Simulation summary

The (110) surface of HfTiN (Pmn21) (8.0 Å film) was studied in PBE, where its WF equals 3.10 eV.